Computed values

crystal, case, method, remark, result
an O vacancy in amorphous In-Ga-Zn oxide (In:Ga:Zn = 5:1:6), mean over sites, DD-PBE0, a learned potential made the glass; not checked against measurements, "lowest single-hop barrier (charge +2, the vacancy moves) 0.54 eV"
H interstitial in amorphous In-Ga-Zn-O (In:Ga:Zn = 2:2:1), site mean, HSE06, a learned potential made the glass; not checked against measurements; only 11 of 32 sites gave a value; in r2SCAN it would probably ionise first at some sites; a larger cell would probably lower r2SCAN's barrier at most sites, "lowest single-hop barrier (charge -1, from H on metal to a hydroxyl) 1.21 eV"
molecular H₂ at an interstitial site in a-InGaZnO₄ generated with a cooling rate of 270 K/ps, average over sites adjacent to voids, r2SCAN, a learned potential made the glass; not checked against measurements, "lowest single-hop barrier (charge 0, H2 moves to another place) 0.69 eV; lowest single-hop barrier (charge 0, from H2 to one H on metal and a hydroxyl) 0.47 eV"
O vacancy in amorphous In–Ga–Zn–O with a cation ratio In:Ga:Zn of 3:1:1, "5-site average, local environment of the O site: 3 In", HSE06, a learned potential made the glass; not checked against measurements, "lowest single-hop barrier (charge +2, the vacancy moves) 0.51 eV"
O vacancy occupied by a single H atom in amorphous In-Ga-Zn-O (In:Ga:Zn = 3:2:1), site mean, HISS, a learned potential made the glass; not checked against measurements; in r2SCAN it would probably ionise first at some sites, "lowest single-hop barrier (charge +1, from H on metal to a hydroxyl) 1.50 eV; lowest single-hop barrier (charge +1, H moves among the metals) 1.66 eV"
an interstitial H2 molecule in amorphous Ga-Zn oxide (Ga:Zn = 1:2), mean over sites beside voids, DD-PBE0, a learned potential made the glass; not checked against measurements, "lowest single-hop barrier (charge 0, from H2 to one H on metal and a hydroxyl) 0.47 eV; lowest single-hop barrier (charge 0, H2 moves to another place) 0.85 eV"
O vacancy in amorphous In–Ga–Zn–O with a cation ratio In:Ga:Zn of 2:1:3, site mean, DD-PBE0, a learned potential made the glass; not checked against measurements; in r2SCAN it would probably ionise first at most sites; a larger cell would probably lower r2SCAN's barrier at most sites, "lowest single-hop barrier (charge 0, the vacancy moves) 1.62 eV"
amorphous indium gallium oxide (In:Ga = 1:1 in atomic ratio) with interstitial hydrogen, mean for 9 sites with 2 indium and 1 gallium next to the hydroxyl oxygen, HSE06, a learned potential made the glass; not checked against measurements, "lowest single-hop barrier (charge +1, the proton moves to another O) 0.63 eV"
amorphous gallium zinc oxide (Ga:Zn = 1:1 in atomic ratio) with interstitial hydrogen, "9 sites averaged, 2 Zn around the site", HSE06, a learned potential made the glass; not checked against measurements; in r2SCAN it would probably ionise first at some sites; a larger cell would probably lower r2SCAN's barrier at some sites, "lowest single-hop barrier (charge -1, from H on metal to a hydroxyl) 1.48 eV"
amorphous indium gallium oxide (In:Ga = 3:1 in atomic ratio) with interstitial hydrogen, site mean, r2SCAN, a learned potential made the glass; not checked against measurements, "lowest single-hop barrier (charge +1, the proton moves to another O) 0.53 eV"
two H trapped at one O vacancy in amorphous In–Ga–Zn–O with an In:Ga:Zn cation ratio of 2:1:2, site mean, HISS, a learned potential made the glass; not checked against measurements; a larger cell would probably lower r2SCAN's barrier at some sites, "lowest single-hop barrier (charge 0, from two H on metals to one H on metal and a hydroxyl) 1.45 eV; lowest single-hop barrier (charge 0, from two H on metals to H2) 1.82 eV"
O vacancy occupied by a single H atom in amorphous In-Ga-Zn-O (In:Ga:Zn = 1:1:2), site mean, HISS, a learned potential made the glass; not checked against measurements, "lowest single-hop barrier (charge +1, from H on metal to a hydroxyl) 1.44 eV; lowest single-hop barrier (charge +1, H moves among the metals) 1.90 eV"
H interstitial in amorphous In-Ga-Zn-O (In:Ga:Zn = 1:2:1), mean over 3 sites with 1×In + 1×Ga around each, HSE06, a learned potential made the glass; not checked against measurements; in r2SCAN it would probably ionise first at some sites; a larger cell would probably lower r2SCAN's barrier at some sites, "lowest single-hop barrier (charge -1, from H on metal to a hydroxyl) 0.93 eV"
vacant O site in amorphous Ga–Zn oxide (Ga:Zn = 1:5), site mean, HISS, a learned potential made the glass; not checked against measurements; in r2SCAN it would probably ionise first at most sites; a larger cell would probably lower r2SCAN's barrier at most sites, "lowest single-hop barrier (charge 0, the vacancy moves) 1.97 eV"
amorphous indium gallium oxide (In:Ga = 1:2 in atomic ratio) with interstitial hydrogen, site mean, HISS, a learned potential made the glass; not checked against measurements; in r2SCAN it would probably ionise first at some sites, "lowest single-hop barrier (charge -1, H moves among the metals) 0.99 eV"
molecule of H₂ occupying an interstice in an amorphous oxide of In and Zn in the atomic ratio 2:1, average over sites adjacent to voids, HISS, a learned potential made the glass; not checked against measurements; only 4 of 8 sites gave a value, "lowest single-hop barrier (charge 0, from one H on metal and a hydroxyl to H2) 0.77 eV; lowest single-hop barrier (charge 0, from H2 to one H on metal and a hydroxyl) 0.61 eV; lowest single-hop barrier (charge 0, H2 moves to another place) 0.88 eV"
V_O+H complex in a-InZnO with In:Zn = 5:1, site mean, HSE06, a learned potential made the glass; not checked against measurements; only 10 of 21 sites gave a value; in r2SCAN it would probably ionise first at most sites, "lowest single-hop barrier (charge +1, H moves among the metals) 1.53 eV"
an O vacancy in amorphous In-Ga-Zn oxide (In:Ga:Zn = 10:1:1), mean over 3 sites with 3 In around the O site, HSE06, a learned potential made the glass; not checked against measurements, "lowest single-hop barrier (charge +2, the vacancy moves) 0.54 eV"
amorphous indium zinc oxide (In:Zn = 1:5 in atomic ratio) with interstitial hydrogen, site mean, HSE06, a learned potential made the glass; not checked against measurements, "lowest single-hop barrier (charge +1, the proton moves to another O) 0.66 eV"
molecule of H₂ occupying an interstice in an amorphous oxide of In and Ga in the atomic ratio 2:1, average over sites adjacent to voids, r2SCAN, a learned potential made the glass; not checked against measurements, "lowest single-hop barrier (charge 0, from H2 to one H on metal and a hydroxyl) 0.71 eV; lowest single-hop barrier (charge 0, H2 moves to another place) 1.26 eV"
an interstitial H2 molecule in amorphous In-Ga-Zn oxide (In:Ga:Zn = 2:3:1), mean over sites beside voids, r2SCAN, a learned potential made the glass; not checked against measurements, "lowest single-hop barrier (charge 0, from H2 to one H on metal and a hydroxyl) 0.60 eV; lowest single-hop barrier (charge 0, H2 moves to another place) 1.01 eV"
H interstitial in amorphous In-Ga-Zn-O (In:Ga:Zn = 1:3:6), site mean, DD-PBE0, a learned potential made the glass; not checked against measurements, "lowest single-hop barrier (charge +1, the proton moves to another O) 0.74 eV"
substitutional hydrogen on an oxygen site (H_O) in amorphous In₂O₃, "7 sites averaged, 4 In around the site", HSE06, a learned potential made the glass; not checked against measurements; in r2SCAN it would probably ionise first at most sites, "lowest single-hop barrier (charge +1, H moves among the metals) 1.98 eV"
an O vacancy holding two H in amorphous In-Zn oxide (In:Zn = 1:1), mean over sites, DD-PBE0, a learned potential made the glass; not checked against measurements; a larger cell would probably lower r2SCAN's barrier at most sites, "lowest single-hop barrier (charge 0, from two H on metals to H2) 1.26 eV; lowest single-hop barrier (charge 0, from two H on metals to one H on metal and a hydroxyl) 1.06 eV"